Computed values

## ferroelectric orthorhombic HfO₂ (space group Pca21) with 1.56% of the anion sites occupied by N and 1.56% by H, relaxed lattice, Hf₃₂O₆₂NH simulation cell
HSE06 results
remark: not checked against measurements
a-axis length: 5.241 Å
cell parameter b: 5.034 Å
lattice constant c: 5.067 Å